r2SCAN meta-GGA predicts that the neutral Vac_{N} defect in GaV₄N₂ (space group Cmcm) has a total magnetic moment change ΔM upon vacancy formation of 0.17 Bohr magnetons. r2SCAN+rVV10 predicts that the neutral V_{Sn} defect in SnCdRb₂Te₄ (space group I4̄2m) has a total magnetic moment change ΔM upon vacancy formation of 0.00 Bohr magnetons. r2SCAN meta-GGA gives the neutral V_{Mg} defect in RhMg₂Sr (space group Cmcm) a total magnetic moment change ΔM upon vacancy formation of 0.00 Bohr magnetons. r2SCAN meta-GGA gives the neutral V_{N} defect in AlLa₂N₃ (space group C2/c) a total magnetic moment change ΔM upon vacancy formation of 1 Bohr magnetons. r2SCAN meta-GGA gives a neutral O vacancy in K4Zr5O12 (space group P-3m1) a total magnetic moment change ΔM upon vacancy formation of 0.00 Bohr magnetons. r2SCAN+rVV10 predicts that the neutral V_{Te} defect in AlCd₂CuTe₄ (space group I4̄2m) has a total magnetic moment change ΔM upon vacancy formation of 0.00 Bohr magnetons. r2SCAN+rVV10 predicts that the neutral V_{Ag} defect in AlAgTeS (space group Cc) has a total magnetic moment change ΔM upon vacancy formation of 0.00 Bohr magnetons. r2SCAN meta-GGA predicts that a neutral Se vacancy in ZnBe3Se4 (space group P-43m) has a total magnetic moment change ΔM upon vacancy formation of 0.00 Bohr magnetons. r2SCAN meta-GGA gives a neutral Hf vacancy in Ba4Hf3O10 (space group I4/mmm) a total magnetic moment change ΔM upon vacancy formation of 0.00 Bohr magnetons. r2SCAN meta-GGA predicts that the neutral V_{Fe} defect in Ga₂CoFe₅ (space group Pbam) has a total magnetic moment change ΔM upon vacancy formation of -2.42 Bohr magnetons. r2SCAN meta-GGA predicts that the neutral V_{O} defect in Ga₄SrO₇ (space group C2/c) has a total magnetic moment change ΔM upon vacancy formation of 0.00 Bohr magnetons. r2SCAN meta-GGA predicts that a neutral O vacancy in 2H-YCuO2 (space group P63/mmc) has a total magnetic moment change ΔM upon vacancy formation of 0.00 Bohr magnetons. r2SCAN meta-GGA predicts that the neutral V_{Ir} defect in PtIr₃La₆ (space group R3) has a total magnetic moment change ΔM upon vacancy formation of 0.01 Bohr magnetons. r2SCAN meta-GGA gives the neutral V_{S} defect in In₅As₃S₃ (space group Cm) a total magnetic moment change ΔM upon vacancy formation of 0.00 Bohr magnetons. r2SCAN meta-GGA predicts that the neutral V_{O} defect in TiCa₂O₄ (space group I4/mmm) has a total magnetic moment change ΔM upon vacancy formation of 0.00 Bohr magnetons. r2SCAN meta-GGA gives the neutral V_{Zn} defect in InZnAgSe₃ (space group C222₁) a total magnetic moment change ΔM upon vacancy formation of 0.00 Bohr magnetons.